At the r²SCAN level, an O atom (bonded to 1 In and 2 Ga; 3.25 Å from the defect) at an O vacancy holding one H (charge -1; as H on metal; the missing O was bonded to 2 In and 1 Ga; nearest metals In at 1.6 Å, In at 2.0 Å, In at 2.9 Å, In at 3.5 Å and Ga at 3.5 Å) in low-density non-crystalline InGaZnO₄ (mass density 5.24 g/cm³) (remark: not checked against measurements; a learned potential made the glass; metals trap two of the electrons, and in HSE06 such forms are almost never as stable as charge +1; without the cell's charged background, about 0.2 eV higher per unit of positive charge; with the core hole its sign may differ) shows an initial-state O 1s core-level binding energy shift relative to the O average in the defect-free film of 0.26 eV and an O 1s BE shift (initial state only, same atom, defective minus pristine) of -0.06 eV.